- CH2 adsorbed on Mo(110) with a precoverage of 3.6 PF3 nm⁻², 1.12 nm² of surface per periodic cell: r2SCAN+rVV10//rev-vdW-DF2 (remark: the same calculation in rev-vdW-DF2 missed its lab check on clean surfaces) formation energy relative to CH4(g) and H2(g) 0.22 eV, weakening of adsorption relative to the clean surface (positive if weaker) 0.03 eV
- Al(CH3)2 adsorbed on Al-terminated γ-TiAl(110) precovered with 4.4 N(CH3)2 per nm², 1.37 nm² cell: optB88-vdW//rev-vdW-DF2 (remark: the same calculation in rev-vdW-DF2 missed its lab check on clean surfaces; the layer rearranges into a higher form than its reference, and a lower one may exist) formation energy referenced to solid Al and gas-phase CH4 and H2 0.64 eV
- near-interfacial V_Si center in a Si4O5N2-on-Si(001) stack, 1.0 Å into the Si from interface 1, at a site bonded to 1 O + 3 Si, Fermi level at the VBM of Si, against Si: r2SCAN (remark: one site in one model; a nearby site is lower; a lower state of another sort isn't counted; not converged with the cell's size; not checked against measurements) defect formation energy in charge state -2 5.19 eV
- interstitial oxygen near the interface between amorphous HfO2 and the underlying amorphous In3GaZn2O8, 0.3 Å into the amorphous In3GaZn2O8 from interface 2, bonded to 1 Hf + 1 In + 1 O at charge 0, bonded to 2 Hf + 1 In at charge -2, Fermi level at the VBM of amorphous In3GaZn2O8, against O2 molecules: HSE06 (remark: one site in one model; not checked against measurements) defect formation energy in charge state 0 0.87 eV
- CH3CH(CH2)NC(CH3)NCH(CH3)CH3 on the Ni/Si-terminated NiSi(010) surface (b < a < c setting): r2SCAN+rVV10//rev-vdW-DF2 (remark: the same calculation in rev-vdW-DF2 missed its lab check) formation energy referenced to gas-phase CH4, NH3 and H2 4.99 eV
- low-density amorphous InGaZnO4 (mass density 5.53 g/cm³) containing an O_i defect, site hosting a peroxide anion at net defect charge 0, cation–O distances 1.87 Å (Ga) and 1.95 Å (Zn) for one atom, 1.96 and 2.19 Å (both Zn) for the other, electron chemical potential at the CBM, ½O2 reference state: r2SCAN (remark: a learned potential made the glass; not checked against measurements, and a related check on crystals missed; a single hole may be bound too weakly; one site in one model) formation energy in charge state -1 -0.85 eV
- AlH(CH3)2F adsorbed on Al/Ru-terminated RuAl(110): rev-vdW-DF2 (remark: this method missed its lab check) formation energy ΔE_f with respect to solid aluminum and gaseous CH4, HF and H2 -1.89 eV
- AlBr2 adsorbed on Al-terminated D023-ZrAl3(110): optB88-vdW//rev-vdW-DF2 (remark: the same calculation in rev-vdW-DF2 missed its lab check) formation energy referenced to solid Al and gas-phase HBr and H2 -3.71 eV
- As_Ga substitutional defect near the HfO2/GaAs(110) interface, 1.1 Å into the GaAs from interface 2, the lower (110) face of GaAs against HfO2, at a site bonded to 3 As + 1 O, Fermi level at the VBM of GaAs, against grey As and α-Ga: HSE06 (remark: one site in one model; includes a wider rearrangement of the stack; not converged with the cell's size; a hybrid's energy for a metal is a doubtful reference; not checked against measurements) defect formation energy in charge state -1 3.39 eV
- interstitial nitrogen near the interface between amorphous Al2O3 and the underlying amorphous InGaZn4O7, 1.7 Å into the amorphous InGaZn4O7 from interface 1, bonded to 1 Al + 2 O at charge +3, bonded to 1 O + 3 Zn at charge -1, Fermi level at the VBM of amorphous InGaZn4O7, against N2 molecules: HSE06 (remark: one site in one model; not converged with the cell's size; its depth differs with its charge; not checked against measurements) defect formation energy in charge state +3 -2.28 eV, defect formation energy in charge state +2 -1.04 eV
- SiHI2 adsorbed on Si-terminated tetragonal MoSi2(112) precovered with 8.1 Cl per nm², 1.24 nm² cell: RPBE//rev-vdW-DF2 (remark: the same calculation in rev-vdW-DF2 missed its lab check on clean surfaces; the surface itself rearranges; the layer rearranges into a higher form than its reference, and a lower one may exist; the layer has a lower arrangement that the search missed; may include a further rebuilding of the surface) formation energy referenced to gas-phase HI, SiH4 and H2 0.54 eV
- SiH2CH3(ads) on Ti5Si3(0001) with Si/Ti termination: RPBE//rev-vdW-DF2 (remark: the same calculation in rev-vdW-DF2 missed its lab check; the program warned about an electronic state) formation energy referenced to gas-phase CH4, SiH4 and H2 -1.03 eV
- near-interface Si_C defect in SiO2/4H-SiC(1-100), 1.0 Å into the 4H-SiC from interface 2, at a site bonded to 4 Si, Fermi level at the VBM of 4H-SiC, against Si and graphite: HSE06 (remark: one site in one model; not checked against measurements) defect formation energy in charge state +1 3.43 eV, defect formation energy in charge state 0 3.87 eV
- Hf(MeCp)(CH3) adsorbed on Hf/N-terminated HfN(100): RPBE//rev-vdW-DF2 (remark: the same calculation in rev-vdW-DF2 missed its lab check) formation energy referenced to solid Hf and gas-phase CH4 and H2 6.99 eV
- interstitial H near the interface of Al2O3 on Si(001), 0.8 Å into the amorphous Al2O3 from interface 2, the lower (001) face of Si against Al2O3, bonded to 1 O at charge +1, bonded to 1 Si at charge -1, Fermi level at the VBM of Si, against H2 molecules: HISS (remark: one site in one model; its depth differs with its charge; not checked against measurements) defect formation energy in charge state -1 0.70 eV
- SiH3SiH2 adsorbed on Si-terminated TaSi2(10-12) precovered with 7.9 Br per nm², 1.53 nm² of surface per periodic cell: optB88-vdW//rev-vdW-DF2 (remark: the same calculation in rev-vdW-DF2 missed its lab check on clean surfaces; the surface itself rearranges; an adsorbed state may be short-lived; the layer has a lower arrangement that the search missed; may include a further rebuilding of the surface) formation energy relative to SiH4(g) and H2(g) 0.58 eV
- interstitial oxygen near the interface between amorphous Al2O3 and the underlying amorphous In3GaZn2O8, 2.2 Å into the amorphous Al2O3 from interface 1, bonded to 1 Al + 1 In + 1 O at charge +2, bonded to 2 Al + 1 In at charge -2, Fermi level at the VBM of amorphous In3GaZn2O8, against O2 molecules: HISS (remark: one site in one model; not converged with the cell's size; not checked against measurements) defect formation energy in charge state -1 3.72 eV
- substitutional Cl on the O site in amorphous In-Zn-O (In:Zn = 1:2), O site originally coordinated by two Zn (1.96, 2.03 Å) and two In (2.06, 2.46 Å), Fermi level at the CBM, relative to ½Cl2 and ½O2: r2SCAN (remark: a learned potential made the glass; not checked against measurements; one site in one model; includes a lasting rearrangement of the glass) formation energy in charge state +1 0.63 eV
- atomic N adsorbed on Rh(111) precovered with 2.5 Me-amd per nm², 1.57 nm² cell, Me-amd: N,N'-dimethylacetamidinate: RPBE//rev-vdW-DF2 (remark: the same calculation in rev-vdW-DF2 missed its lab check on clean surfaces) formation energy relative to NH3(g) and H2(g) 0.79 eV
- SiCl3 adsorbed on Si-terminated NiSi2(111) precovered with 13.0 Si per nm², 1.15 nm² cell: r2SCAN+rVV10//rev-vdW-DF2 (remark: the same calculation in rev-vdW-DF2 missed its lab check on clean surfaces; the surface itself rearranges) formation energy referenced to gas-phase HCl, SiH4 and H2 -3.54 eV, weakening of adsorption relative to the clean surface (positive if weaker) -0.04 eV
- V_O in a-In-Sn-O (In:Sn = 1:1), O environment 1In + 3Sn, 3-site mean, E_F at the conduction band edge, with respect to ½O2: HSE06 (remark: a learned potential made the glass; not checked against measurements) formation energy in charge state +2 2.15 eV
- nitrogen vacancy (V_N) close to the interface of single-layer WSe2 with h-BN, 1.9 Å into the h-BN from interface 1, at a site bonded to 3 B, Fermi level at the VBM of monolayer WSe2, against N2 molecules: r2SCAN+rVV10 (remark: one site in one model; includes a wider rearrangement of the stack; not converged with the cell's size; not checked against measurements) defect formation energy in charge state +1 6.43 eV, defect formation energy in charge state 0 7.87 eV
- N on O's site near the interface of Al2O3 on Al0.25Ga0.75N(0001), 1.1 Å into the amorphous Al2O3 from interface 2, the N face, (000-1), of Al0.25Ga0.75N against Al2O3, at a site bonded to 3 Al, Fermi level at the VBM of Al0.25Ga0.75N, against N2 molecules and O2 molecules: HISS (remark: one site in one model; not checked against measurements) defect formation energy in charge state +1 3.66 eV, defect formation energy in charge state 0 4.88 eV, defect formation energy in charge state -1 7.48 eV
- SiHCl2/NbSi2(10-12) (Si termination, CH3 precoverage 7.8 nm⁻²), 1.53 nm² of surface per periodic cell: optB88-vdW//rev-vdW-DF2 (remark: the same calculation in rev-vdW-DF2 missed its lab check on clean surfaces; the surface itself rearranges; may include a further rebuilding of the surface) formation energy referenced to gas-phase HCl, SiH4 and H2 -1.93 eV, weakening of adsorption relative to the clean surface (positive if weaker) 0.58 eV